Q: What does hybrid DFT (HSE06) give for the (010) surface of Zr2ZnSi (space group Amm2) (5.7 Å film)?
A: The work function is 3.88 eV.